Simulation summary

[rev-vdW-DF2] NbMoSe3Te (P3m1, trigonal), S substituting for Se (site 1 of 3), 1 in 12 (remark: doubtful: the cells may differ in a second way, such as a distortion that only some of them made, so their differences needn't come from the stated change): substitution energy = -0.41 eV
[PBE] Ga2PSb (P3m1, trigonal): calculated band gap = 0.00 eV
[LDA] Cr2SbTe (P-6m2, hexagonal) (remark: doubtful: it includes the strain energy of another functional's geometry): formation energy = 0.15 eV atom⁻¹
[PBE] Nb2VCN2 (I4/mmm, tetragonal), (001) surface plane, 20.0 Å film: density of states within about 0.2 eV of the Fermi energy = 0.547 states/eV per atom